Simulation summary

Task: estimate the r²SCAN result for Sc4Pd2CuGa in R-3m, rhombohedral.
Answer: electrons per atom (filled shells, Sc 3d) 1.8, band centre from the Fermi level (filled shells, Sc 3d) -2.17 eV, electrons per atom (filled shells, Pd 4d) 9.3, band centre from the Fermi level (filled shells, Pd 4d) -3.69 eV, electrons per atom (filled shells, Cu 3d) 9.7 and band centre from the Fermi level (filled shells, Cu 3d) -3.36 eV